Calculated properties

Within a mean-field microkinetic model on optB88-vdW//rev-vdW-DF2 (worse than guessing on published processes), Ni(iPr-dad)2/HI/H2 thermal ALD of Ni on Ni(111) (doses: 10 Pa for 2 s then 100 Pa for 10 s then 100 Pa for 10 s, with 5 s purges, iPr-dad: 1,4-diisopropyl-1,4-diazabutadiene) (remark: this model missed its lab check; the model has no sink for the precursor's carbon, so any that stays limits growth; etching; that may be false, as this functional puts deposition too far uphill) is found to have a net Ni gain per ALD cycle at a substrate temperature of 400 °C of -12 atoms/nm².
Within a mean-field microkinetic model on r2SCAN+rVV10//rev-vdW-DF2 (worse than guessing on published processes), the thermal ALD process Ni(CO)4 → SiH3N(CH3)2 for NiSi on NiSi(010) with mixed Ni/Si termination, axes b < a < c (doses: 10 Pa for 2 s then 100 Pa for 10 s, with 5 s purges) (remark: this model missed its lab check; growth from the precursor alone may be false; the model has no sink for the precursor's carbon, so any that stays limits growth; saturation is unsure, as dense layers rebuild the surface; unlimited, CVD-like growth from an endless supply of gas, off the film's composition, with solid SiO2 favoured; the amount may depend on the film's assumed reach) is found to have a net Ni gain per ALD cycle at a substrate temperature of 100 °C of 32 atoms/nm² and a net Si gain per ALD cycle at a substrate temperature of 100 °C of 65 atoms/nm².